{"compound": "Ga5AlAs4Sb2", "space_group": "P1", "method": "WC", "remark": "doubtful: it includes the strain energy of another functional's geometry", "enthalpy of mixing ΔH_mix from the Imm2 end members Al3As2Sb and Ga3As2Sb [meV/atom]": -0.495}
{"compound": "Al5GaAs4Sb2", "space_group": "Cm", "method": "r²SCAN", "enthalpy of mixing ΔH_mix from the Imm2 end members Al3As2Sb and Ga3As2Sb [meV/atom]": -2.843}
{"compound": "Ga3Al3As4Sb2", "space_group": "Cm", "method": "r2SCANh", "remark": "doubtful: it includes the strain energy of another functional's geometry", "enthalpy of mixing ΔH_mix from the Imm2 end members Al3As2Sb and Ga3As2Sb [meV/atom]": 2.330}